{"formula": "lanthanum copper indium oxide LaCu2InO4", "sg": "No. 12", "case": "(010) surface plane, 9.1 Å thick film", "xc": "r2SCAN meta-GGA", "computed min. direct gap [eV]": 1.613}
{"formula": "marcasite FeTe2", "sg": "No. 58", "case": "(001) surface plane, 3.9 Å thick film", "xc": "vdW-DF-cx", "remark": "doubtful", "average DOS within approximately ±0.2 eV of the Fermi level [states/eV per atom]": 1.028}
{"formula": "tantalum boride TaB", "sg": "No. 225", "case": "V_{Ta}^0 defect, Ta-rich limit, 32-atom supercell", "xc": "r2SCAN meta-GGA", "E_form [eV]": 7.09}
{"formula": "MgZnO2", "sg": "R3m", "case": "(11-20) surface, 6.5 Å film", "xc": "PBE+D3(BJ)", "ionization potential [eV]": 5.29}
{"formula": "CaMnCoP2", "sg": "I-4m2", "case": "(100) surface, 3.8 Å film", "xc": "rev-vdW-DF2", "remark": "doubtful: it includes the strain energy of another functional's geometry", "specific surface energy [J m-2]": 1.98}
{"formula": "ordered Sc0.5In0.5N", "case": "(110) surface slab, ~9 Å thick ({100} of the parent cubic lattice)", "xc": "r2SCAN meta-GGA", "ionization potential [eV]": 3.86}
{"formula": "Hf4ZrN5", "sg": "I4/mmm", "case": "O substituting for N (next to 2 Hf and 4 Zr), 10% O", "xc": "DFT (PBEsol)", "average DOS within approximately ±0.4 eV of the Fermi level [states/eV per atom]": 0.316}
{"formula": "4H-Au", "case": "(0001) surface plane, 11.9 Å thick film", "xc": "DFT (PBEsol)", "mean nearest-neighbour distance [Å]": 2.868, "height difference between the highest and lowest nuclei in the film [Å]": 9.540, "minimum interatomic distance [Å]": 2.868}
{"formula": "KSn2Cl5", "sg": "Fmmm", "case": "neutral Cl vacancy (1-fold site), 32-atom cell", "xc": "PBEsol0", "computed widest gap in the density of states around E_F [eV]": 1.967, "computed gap between the highest occupied and lowest unoccupied levels [eV]": 1.871, "net μ_spin per cell [Bohr magnetons]": 1, "maximum site-projected spin moment [Bohr magnetons]": 0.376}
{"formula": "titanium molybdenum silicide TiMoSi4", "sg": "No. 22", "xc": "PET-OMAD-S (machine-learned potential)", "formation energy per atom [eV atom⁻¹]": -0.61}
{"formula": "ordered InP0.5As0.5", "sg": "No. 8", "xc": "SCAN", "volume [Å^3/atom]": 26.9}
{"formula": "hafnium nickel arsenide HfNi4As2", "sg": "No. 136", "case": "(001) surface plane, 3.8 Å thick film", "xc": "revPBE", "remark": "doubtful: it includes the strain energy of another functional's geometry", "specific surface energy [J m-2]": 1.33}